Simulation summary

We ran r2SCAN with a full core hole on an O atom (neighbours Ga at 1.84 Å (which has 4 O), Ga at 1.86 Å (4 O), Ga at 2.00 Å (5 O)) in amorphous In-Ga oxide (In:Ga = 1:2) (defect-free, quenched sample 5, 1 eV broadening, energy scale calibrated to ZnO's measured peak) (remark: not checked against measurements; a learned potential made the glass) and found that its cross section at the 1st of 4 maxima in the O K-edge NEXAFS spectrum is 0.96 Mb, its oxygen K-edge photoabsorption cross section at peak 2 of 4 is 0.79 Mb, its O K-edge XANES peak cross-section (peak 3 of 4) is 0.77 Mb and its O K-edge absorption cross section at the 4th of 4 peaks is 0.47 Mb. We ran transition-state theory on HSE06-D3(BJ)//r2SCAN+rVV10 with a ωB97M-V cluster correction on the reaction Si-H* + WF6 → Si-WF5* + HF (ligand exchange on a hydrogen-ended surface) on H-terminated 4H-SiC(0001) with one H per surface Si (A_cell = 0.98 nm²) (remark: not checked against measurements; a lower path may exist; on the hexagonally stacked one of this polytype's two terraces) and found that its log_10 r for barrier crossing from the gas phase (r in s⁻¹ per unoccupied site, p = 1 Torr, T = 100 °C) is -38.9, its log_10 r for barrier crossing from the gas phase (r in s⁻¹ per unoccupied site, p = 1 Torr, T = 200 °C) is -30.3, its log_10 r for barrier crossing from the gas phase (r in s⁻¹ per unoccupied site, p = 1 Torr, T = 300 °C) is -24.7, its log_10 r for barrier crossing from the gas phase (r in s⁻¹ per unoccupied site, p = 1 Torr, T = 400 °C) is -20.7, its log10 of the rate constant (s⁻¹) for reaction from the adsorbed state at 100 °C is -31.6 and its log10 of the rate constant (s⁻¹) for reaction from the adsorbed state at 200 °C is -22.3. When a Zn atom (bonded to 4 O; 3.48 Å from the defect) at an O vacancy with one H 2.2 Å away (charge -1; as H on metal; the missing O was bonded to 2 In and 1 Zn; the metals nearest to the vacant site are In at 1.6 Å, In at 1.8 Å, Zn at 2.3 Å, In at 3.2 Å and In at 3.3 Å) in amorphous In-Zn oxide (In:Zn = 1:1) is calculated with HSE06 on r2SCAN geometries (remark: such values missed their lab check; a learned potential made the glass; the structure isn't a minimum in HSE06; it may ionize in a larger cell; metals trap two of the electrons, and in HSE06 such forms are almost never as stable as charge +1), the ⁶⁷Zn C_Q is -24.1 MHz. We ran r2SCAN+rVV10 on the etch step *TiCl2 + HCl(g) → *TiCl2-Cl + H (on 1 O), where Cl is shared with Ti (HCl splitting its H-Cl bond) on surface-chlorinated rutile-type TiO2(110) with Cl areal densities of 2.6 nm⁻² (terminal) and 2.6 nm⁻² (bridging) (initial bond lengths of one Ti at the site: Ti–O 1.83, 1.84, 1.96, 2.01 Å and Ti–Cl 2.47, 2.50 Å, 1.15 nm² cell) (remark: not checked against measurements; a higher saddle may lie on the way; includes the strain of a crowded layer; other bonds change too; sensitive to the slab's thickness; the product isn't quite the equation's; the saddle covers only a later part of the step; the saddle covers only part of the step) and found that its reverse reaction barrier is 0.89 eV. When a complex of calcium at the hafnium position and nitrogen at the oxygen position in monoclinic HfO2 (charge +1, spin 1, on the O site with 3 Hf at a mean 2.08 Å, about C1 symmetry, nucleus: Hf with 6 O at 2.04 to 2.20 Å and 1 N at 2.30 Å, 2.3 Å from the atom with the most spin) is calculated with HSE06 (remark: the isotropic part lacks core polarization), the ¹⁷⁷Hf A-tensor eigenvalue of smallest magnitude is 8.53 MHz, the ¹⁷⁷Hf principal hyperfine coupling constant (middle by magnitude) is 8.68 MHz and the ¹⁷⁷Hf A-tensor eigenvalue of largest magnitude is 19.2 MHz. We ran rev-vdW-DF2//r2SCAN+rVV10 on the removal of one surface atom as NbF5(g) on niobium (110) surface, bare before adsorption, with 13.0 × 10¹⁴ F atoms/cm² adsorbed (0.92 nm² slab cell) (remark: not checked against measurements; an upper bound) and found that its ΔE_removal at the most favorable site found, with any ligands drawn from the surface is 7.40 eV. We ran PBEsol on HSE06 geometries on chromium at the silicon position in zincblende Si0.5Ge0.5 (F-43m) (an ordered alloy, charge -1, spin 3/2, about C3v symmetry, nucleus: Si with 4 Ge at 2.40 Å, 7.85 Å from the atom with the most spin, mean of 6 alike) (remark: may be spin-contaminated) and found that its Voronoi atomic spin population ρ is -0.003 electrons. We ran PBE0-D3(BJ)/SMD//B3LYP-D4 on the process HCl + Ti(OH)3(OTiF2(OH)) → TiF2Cl(OH) + Ti(OH)4 in the aqueous phase (pure water as a continuum only, non-dissociated solutes at 1 mol/L) (remark: checked against only a few measurements) and found that its Gibbs free energy change for the reaction at 25 °C is -2.9 kJ mol⁻¹.